| Formula | Space group | Method | Incompressibility [GPa] | lab value |
|---|---|---|---|---|
| hexagonal Pd$_2$Au$_3$In$_3$ | P-62m | DFT-PBEsol | 128 | - |
| CuNi2Si | P4/mmm | MACE-MPA-0 (machine-learned potential) | 189 | - |
| NaCa2AsO | P4/mmm | DFT (LDA) | 70 | - |
| FeRuSi8 | Cmmm | DFT-PBEsol | 155 | - |
| tetragonal YAuCu | I4mm | DFT-PBEsol | 104 | - |
| cubic MgIn$_2$ZnF$_6$ | Fm-3m | PET-MAD-S 1.6 (machine-learned potential) | 80 | - |
| orthorhombic InAlBP$_3$ | Pmn2$_1$ | DFT (r2SCAN) | 93 | - |
| monoclinic divanadium pentoxide | C2/m | DFT-PBEsol | 61 | V2O5 (Pmmn): bulk modulus 50 GPa |
| hexagonal Ti$_6$PdSn$_2$ | P-62m | MACE-MPA-0 (machine-learned potential) | 127 | - |
| rhombohedral In$_5$P$_3$Sb$_2$ | R3m | DFT-PBEsol | 54 | - |
| monoclinic Ca$_6$SSe$_5$ | C2/m | DFT-PBEsol | 53 | - |
| K2PdF3Cl | Amm2 | DFT-PBEsol | 21 | - |
| Ca2Ge2Te3Se | Pm | PET-MAD-S 1.6 (machine-learned potential) | 34 | - |
| trigonal MgZn$_5$Se$_2$Te$_4$ | P3m1 | PET-OMAD-S (machine-learned potential) | 49 | - |
| tetragonal Mg$_6$CuZn | I4/mmm | DFT-PBEsol | 46 | - |
| trigonal BaSnV$_2$O$_8$ | P-3m1 | PET-OMat-S (machine-learned potential) | 63 | - |
| cubic Ca$_2$AgSi | Fm-3m | DFT-PBEsol | 50 | - |
| CaPdZnGe | R3m | DFT-PBEsol | 66 | - |
| RbLi2PBr6 | R-3, rhombohedral | PET-OMAD-S (machine-learned potential) | 14 | - |
| tetragonal Sc$_2$Ru$_4$ZnGa | P4/mmm | DFT-PBEsol | 181 | - |
| trigonal In$_4$P$_3$As | P3m1 | PET-OMat-S (machine-learned potential) | 54 | - |
| tetragonal Li$_3$BiS$_4$ | I-42m | DFT-PBEsol | 30 | - |
| monoclinic Cd$_2$Sn$_2$AsBiSb$_2$ | C2 | DFT-PBEsol | 42 | - |
| rhombohedral SiSbSe$_3$ | R-3 | rVV10 | 30 | - |
| orthorhombic Ta$_3$Nb$_3$C$_4$ | Amm2 | DFT-PBEsol | 291 | - |
| ZnHg2TeSSe | P21 | Stillinger-Weber (force field) | 59 | - |
| Sr2SH2 | I4/mmm | DFT-PBEsol | 47 | - |
| Sn2GeSi7 | Imm2 | DFT (r2SCAN) | 80 | - |
| tetragonal Y$_2$IrNiB$_2$N$_2$ | P-4m2 | MACE-MPA-0 (machine-learned potential) | 189 | - |
| tetragonal Al$_2$TeSe$_4$ | I4/m | PBEsol+D3(BJ) | 36 | - |
| tetragonal ZrV$_2$CuN | P4/mmm | DFT-PBEsol | 202 | - |
| hexagonal W$_3$MoN$_4$ | P-6m2 | DFT-PBEsol | 395 | - |